First-principles data

r²SCAN+rVV10 shifted to the HSE06 gap predicts that KInSnCl4 [I4mm, no. 107] has a lowest photon energy with direct absorption coefficient α_dir ≥ 10 μm⁻¹ of 2.80 eV. r²SCAN+rVV10 shifted to the HSE06 gap gives TcSe3O4 [Pm, no. 6] a lowest photon energy with direct absorption coefficient α_dir ≥ 10 μm⁻¹ of 0.82 eV. r²SCAN+rVV10 shifted to the HSE06 gap predicts that KTlS4 [P1, no. 1] has a lowest photon energy with direct absorption coefficient α_dir ≥ 10 μm⁻¹ of 2.39 eV. r²SCAN+rVV10 shifted to the HSE06 gap predicts that C40H16Br2N8O2 [C2, no. 5] has a lowest photon energy with direct absorption coefficient α_dir ≥ 10 μm⁻¹ of 2.74 eV and an absorption coefficient at 589 nm from direct transitions of 4.3 per μm. r²SCAN+U shifted to the HSE06 gap gives Mg3CoO4 [Cmmm, no. 65] a lowest photon energy with direct absorption coefficient α_dir ≥ 10 μm⁻¹ of 6.13 eV. r²SCAN+rVV10 shifted to the HSE06 gap gives AuPuBr6 [C2/m, no. 12] a lowest photon energy with direct absorption coefficient α_dir ≥ 10 μm⁻¹ of 2.31 eV. r²SCAN shifted to the HSE06 gap predicts that Ba3CaAm2O9 [P-3m1, no. 164] has a lowest photon energy with direct absorption coefficient α_dir ≥ 10 μm⁻¹ of 3.50 eV. r²SCAN+U shifted to the HSE06 gap predicts that NH5VSe2O7 [P21/m, no. 11] has a lowest photon energy with direct absorption coefficient α_dir ≥ 10 μm⁻¹ of 5.72 eV. r²SCAN+U shifted to the HSE06 gap predicts that CsMn4O8 [C2/m, no. 12] has a lowest photon energy with direct absorption coefficient α_dir ≥ 10 μm⁻¹ of 4.20 eV. r²SCAN+rVV10 shifted to the HSE06 gap predicts that SrAsSe2F [P4/nmm, no. 129] has a lowest photon energy with direct absorption coefficient α_dir ≥ 10 μm⁻¹ of 0.66 eV and an absorption coefficient at 589 nm from direct transitions of 65 per μm. r²SCAN+U shifted to the HSE06 gap gives Sr2Mn2O5 [Ima2] a lowest photon energy with direct absorption coefficient α_dir ≥ 10 μm⁻¹ of 2.89 eV. r²SCAN+rVV10 shifted to the HSE06 gap gives Sr2PuBr6 [C2/m, no. 12] a lowest photon energy with direct absorption coefficient α_dir ≥ 10 μm⁻¹ of 2.05 eV.